Q: What does HSE06+D3 give for BiGaO3 (P4mm)?
A: The mean atomic volume is 12.7 A^3/atom.

Q: What does SevenNet-l3i5 (machine-learned potential) give for Li2ZnGeTe4 (I-42m, tetragonal)?
A: The mean atomic volume is 30.1 A^3/atom.

Task: estimate the PET-MAD-S 1.6 (machine-learned potential) result for CaPt2AlGa intermetallic (P4/nmm, tetragonal).
Answer: mean atomic volume 18.6 A^3/atom

Q: What does TPSS give for SrAg2Ga3 (P6/mmm)?
A: The mean atomic volume is 20.1 A^3/atom.

Q: What does r2SCAN give for MnZn3Pt12 (Im-3m)?
A: The mean atomic volume is 14.8 A^3/atom.

Q: What does r2SCAN give for the barium bismuth oxide Ba2Bi2O7 (C2/m, monoclinic)?
A: The mean atomic volume is 21.7 A^3/atom.

Q: What does PET-OMat-S (machine-learned potential) give for Mg4Sn3GeAs8 (P1) (+1% uniaxial strain along [001])?
A: The mean atomic volume is 28.0 A^3/atom.

Q: What does HSE06+D3(BJ) give for HfNAt (Pmmn, orthorhombic)?
A: The mean atomic volume is 23.5 A^3/atom.